First-principles data

formula, space group, system, theory, result
Mo1 Ta1, Cmmm, with the lattice vectors of WMo, PBE, average nearest-neighbor distance 2.746 angstrom; mean distance between the tantalum site and the 8 closest atoms 2.747 angstrom
Ga3 In1 Se2 Te2, P3m1, "+2% [0001] uniaxial strain, lateral dimensions fixed", PBE+D3(BJ), average nearest-neighbor distance 2.579 angstrom; min. Ga–1NN distance 2.453 angstrom; longest Ga bond length in the first coordination shell 2.654 angstrom
Li2 Mn1 Nb1 O4, Imma, "+1.5% equibiaxial strain in (010), other strain components zero", PBE, average nearest-neighbor distance 2.097 angstrom; min. O–1NN distance 2.015 angstrom; longest O bond length in the first coordination shell 2.295 angstrom
Hf1 Mo1 Se3 Te1, P3m1, "+3% equibiaxial strain in (0001), other strain components zero", rev-vdW-DF2, average nearest-neighbor distance 2.668 angstrom; min. Hf–1NN distance 2.637 angstrom; longest Hf bond length in the first coordination shell 2.902 angstrom